Calculations on BaBe4Si3 in P4/mmm with r2SCAN meta-GGA yield a magnetization M of 0.00 Bohr magnetons per atom.

Calculations on MgCu4Sn in F-43m with r2SCAN meta-GGA yield a mean atomic volume of 14.2 Å3/atom.

Calculations on 10^19.25 cm⁻³ Be-doped BAs from growth at 900 °C and anion share 1 with HSE (25% exact exchange, 33% in cubic BN) defect energies in mass action yield a log10 of the hole concentration in cm⁻³ of 19.25 and a supersaturation of the dopant of 0.132 eV.

With r2SCAN meta-GGA, we obtain for double perovskite LiLa2NbO6 an ion-clamped dielectric constant (r²SCAN) of 4.59.

With r2SCAN meta-GGA, we obtain for the (301) face of osmium platinum silicide OsPtSi in #62 a specific surface energy of 2.25 J m-2.

With r2SCAN meta-GGA, we obtain for potassium pentafluoroantimonate (K2SbF5) in #63 a formation energy of -2.83 eV atom⁻¹.

With r2SCAN meta-GGA, we obtain for Ba2Pd6Cd intermetallic in #166 a crystal density of 9.14 g cm⁻³, a formation energy ΔE_cp relative to the most competing phases of 5 meV per atom, an atomization energy per atom of 3.86 eV atom⁻¹ and a N(E_F) of 0.31 per eV per atom.

With PBEsol, we obtain for HfO2: polar orthorhombic HfO2 with 1 C, 1 Ti and 1 H added, and 1 Hf removed, in charge state +1, structure b91ee3 an E_rel (start = 0) of 1.00 eV.

With optB86b-vdW, we obtain for the yttrium tin iodide Y2SnI2 in #166 a crystal density of 5.31 g cm⁻³ and a N(E_F) of 0.178 per eV per atom.

With r2SCAN+rVV10, we obtain for NiAs-type ScTe in P63/mmc a magnetization M of 0.00 Bohr magnetons per atom.

With r2SCAN meta-GGA, we obtain for the sodium rhenium nitride NaReN2 in #194 a magnetization M of 0.00 Bohr magnetons per atom.

Calculations on calcite-type scandium orthoborate(10-14) with r2SCAN meta-GGA yield an ionization energy calculated with the slab's functional of 7.57 eV and a χ (same functional as the slab calculation) of 2.77 eV.

Calculations on tetrasodium silicate (Na4SiO4) in #88 with r2SCAN meta-GGA yield a crystal density of 2.04 g cm⁻³ and an atomization energy per atom of 4.40 eV atom⁻¹. Experimentally, Na4SiO4 (P-1) has a density of 2.5 g/cm³.

With PBE-D4, we obtain for CFI-type SiO2 at 455 K and 4 bar (10% SF6 in N2) a selectivity α of 141.

With r2SCAN meta-GGA, we obtain for TiGa2 in I41/amd a mean atomic volume of 15.4 Å3/atom.

Calculations on the cesium strontium tantalum oxide Cs2SrTa2O7 in #139 with r2SCAN meta-GGA yield a magnetization M of 0.00 Bohr magnetons per atom.

Calculations on the zirconium iridium boride Zr5Ir3B in #193 (spin-unpolarized) with r2SCAN meta-GGA yield a mean atomic volume of 17.7 Å3/atom.

Calculations on the strontium lanthanum germanide SrLaGe in #62 with r2SCAN meta-GGA yield a crystal density of 4.87 g cm⁻³, a formation energy ΔE_cp relative to the most competing phases of 107 meV per atom, an atomization energy per atom of 3.82 eV atom⁻¹ and a N(E_F) of 0.65 per eV per atom.

With HSE06, with the vacuum from r2SCAN+rVV10, we obtain for the (10-10) face of lithium hexafluoroplumbate(IV) (Li2PbF6) in #162 an ionization energy I from DFT-HSE06 of 10.56 eV and an EA (HSE06, most stable surface) of 5.18 eV.

Calculations on the strontium copper oxide Sr2Cu2O5 in #47 with r2SCAN meta-GGA yield a mean atomic volume of 12.4 Å3/atom.

Calculations on 10^18.8 cm⁻³ Zn-doped GaSb from growth at 400 °C and anion share 0.6 with HSE (33% exact exchange) defect energies in mass action (remark: an upper limit) yield a log10 of the compensating charge density in cm⁻³ of 12.

With r2SCAN meta-GGA, we obtain for Ti2Ge3Se in Cmcm a crystal density of 6.55 g cm⁻³, a formation energy ΔE_cp relative to the most competing phases of 47 meV per atom, an atomization energy per atom of 4.55 eV atom⁻¹ and a N(E_F) of 0.26 per eV per atom.

With a learned potential, on a structure that the potential relaxed and DFT didn't, we obtain for the lanthanum nickel iodide La2NiI in #62 a volume after relaxation with a machine-learning interatomic potential instead of DFT of 27.30 Å3/atom, a MLIP formation energy (MLIP-relaxed structure, no DFT relaxation) of -0.638 eV atom⁻¹ and a machine-learned force field energy above the hull of competing phases (MLFF-optimised geometry, not optimised by DFT) of 159 meV per atom.

Calculations on Ca2(PF6)2ClF in P-1 with PBEsol, at the excited state's structure yield an energy depth of the 5d state of trivalent cerium below the conduction-band edge of 1.72 eV.